Crystal & Functional & Remark & Result \\
\hline
amorphous As18S82 & r²SCAN with HSE06's shift & a learned potential made the glass & n at 1550 nm 2.216 \\
amorphous Sn65Ge30Ga5 oxide & r²SCAN with HSE06's shift & a learned potential made the glass & n at 633 nm 1.995 \\
amorphous Zr61La24Hf15 oxynitride with 48% N & r²SCAN+rVV10 & a learned potential made the glass & density 6.267 g/cm3; Young modulus 124 GPa; average coordination number of the cations 5.82; avg. bond length 2.245 angstrom; formation energy -2.68 eV/atom \\
a-Si$_{0.95}$Sr$_{0.05}$O$_{0.82}$N$_{0.75}$ & r²SCAN & a learned potential made the glass & dielectric constant κ (static) 6.57 \\
a-Hf$_{0.88}$Zr$_{0.12}$O$_{2}$ & r²SCAN with HSE06's shift & a learned potential made the glass & calculated Tauc optical gap 5.31 eV; n at 633 nm 2.121 \\
amorphous Si50Al25Y25 oxide & r²SCAN with HSE06's shift & a learned potential made the glass & calculated Tauc optical gap 6.41 eV; n at 633 nm 1.654 \\
a-Te$_{85}$Se$_{8}$Ga$_{7}$ & r²SCAN with HSE06's shift & a learned potential made the glass & n at 1550 nm 4.626 \\
a-Si$_{0.7}$B$_{0.16}$Ca$_{0.14}$O$_{0.53}$N$_{0.83}$ & r²SCAN+rVV10 & a learned potential made the glass & avg. bond length 1.839 angstrom; formation energy -1.77 eV/atom \\
amorphous CaO-doped SiO$_{2}$ (5 mol% CaO) & r²SCAN with HSE06's shift & a learned potential made the glass & calculated Tauc optical gap 7.21 eV; n at 633 nm 1.494 \\
Co$_{76}$Y$_{24}$ amorphous alloy & r²SCAN & a learned potential made the glass & density 7.072 g/cm3; mean coordination 11.9; avg. bond length 2.763 angstrom; formation energy 0.00934 eV/atom \\
Co$_{79}$Hf$_{16}$Ta$_{5}$ amorphous alloy & r²SCAN & a learned potential made the glass & density 10.96 g/cm3; mean coordination 12.4; avg. bond length 2.627 angstrom; formation energy -0.0312 eV/atom \\
a-B$_{2}$O$_{3}$-SiO$_{2}$-Al$_{2}$O$_{3}$-La$_{2}$O$_{3}$ (36.1 mol% SiO$_{2}$, 14.8 mol% Al$_{2}$O$_{3}$ and 6.6 mol% La$_{2}$O$_{3}$, balance B$_{2}$O$_{3}$) & r²SCAN+rVV10 & a learned potential made the glass & density 2.543 g/cm3; Young modulus 52.2 GPa; average coordination number of the cations 3.83; avg. bond length 1.701 angstrom; formation energy -2.85 eV/atom \\
amorphous Si70Mg30 oxynitride with 34% N & r²SCAN+rVV10 & a learned potential made the glass & density 2.738 g/cm3; Young modulus 132 GPa; average coordination number of the cations 4.18; avg. bond length 1.802 angstrom; formation energy -2.28 eV/atom \\
amorphous Si75Ba25 oxynitride with 21% N & r²SCAN with HSE06's shift & a learned potential made the glass & calculated Tauc optical gap 5.27 eV; n at 633 nm 1.675 \\
a-Hf$_{0.68}$Zr$_{0.17}$Al$_{0.1}$Si$_{0.05}$O$_{1.42}$N$_{0.35}$ & r²SCAN & a learned potential made the glass & dielectric constant κ (static) 19.9 \\
a-SnO$_{2}$-ZnO-SiO$_{2}$ (39 mol% ZnO and 21 mol% SiO$_{2}$, balance SnO$_{2}$) & r²SCAN with HSE06's shift & a learned potential made the glass & n at 633 nm 1.910 \\
amorphous In78Al13Si9 oxide & r²SCAN+rVV10 & a learned potential made the glass & density 6.061 g/cm3; Young modulus 106 GPa; average coordination number of the cations 5.30; avg. bond length 2.078 angstrom; formation energy -2.08 eV/atom \\
a-B$_{0.3}$C$_{0.4}$N$_{0.3}$ (3.587 g/cc) & r²SCAN+rVV10 & a learned potential made the glass & Young modulus 836 GPa; mean coordination 3.92; avg. bond length 1.516 angstrom; formation energy 0.00786 eV/atom; calculated pressure 48 GPa \\
a-Si$_{0.07}$C$_{0.53}$H$_{0.4}$ (1.927 g/cc) & r²SCAN+rVV10 & a learned potential made the glass & Young modulus 112 GPa; mean coordination 3.44; avg. bond length 1.590 angstrom; formation energy 0.168 eV/atom; calculated pressure 6.0 GPa \\
amorphous ZnO/Ga$_{2}$O$_{3}$-doped SnO$_{2}$ (19 mol% ZnO and 5.8 mol% Ga$_{2}$O$_{3}$) & r²SCAN & a learned potential made the glass & dielectric constant κ (static) 14.2 \\
a-Si$_{0.68}$Ca$_{0.32}$O$_{0.61}$N$_{0.71}$ & r²SCAN+rVV10 & a learned potential made the glass & density 2.900 g/cm3; Young modulus 127 GPa; average coordination number of the cations 4.73; avg. bond length 2.040 angstrom; formation energy -2.08 eV/atom \\
a-Se$_{73}$Ge$_{16}$As$_{11}$ & r²SCAN+rVV10 & a learned potential made the glass & density 4.275 g/cm3; Young modulus 14.3 GPa; mean coordination 2.43; avg. bond length 2.389 angstrom; formation energy -0.0960 eV/atom \\
a-HfO$_{2}$-Ta$_{2}$O$_{5}$-Y$_{2}$O$_{3}$ (22.3 mol% Ta$_{2}$O$_{5}$ and 21.6 mol% Y$_{2}$O$_{3}$, balance HfO$_{2}$) & r²SCAN with HSE06's shift & a learned potential made the glass & calculated Tauc optical gap 5.00 eV; n at 633 nm 2.073 \\
a-Hf$_{0.82}$La$_{0.1}$Al$_{0.08}$O$_{1.12}$N$_{0.53}$ & r²SCAN+rVV10 & a learned potential made the glass & density 8.989 g/cm3; Young modulus 145 GPa; average coordination number of the cations 5.96; avg. bond length 2.155 angstrom; formation energy -3.01 eV/atom \\